[r²SCAN] Sc3Pd2Ga4 in #174: bulk modulus B = 109 GPa
[GGA-PBEsol] KAlTe2 in #84: bulk modulus B = 6 GPa
[LDA] PuZn2 in #227: bulk modulus B = 91 GPa
[HSE] Ta4Mo2C3 in #156: bulk modulus B = 285 GPa
[MACE-MPA-0 (machine-learned potential)] PbTiAs2O8 in C2/m: bulk modulus B = 52 GPa
[MEAM (force field)] Cr3Mn4 in #139: bulk modulus B = 152 GPa
[PET-OMat-S (machine-learned potential)] Ti4FeCo3 in #139, I4/mmm site ordering, fraction of unlike pairs = 50%: bulk modulus B = 157 GPa
[PET-OMat-S (machine-learned potential)] YRuIn5 in P4/mmm: bulk modulus B = 72 GPa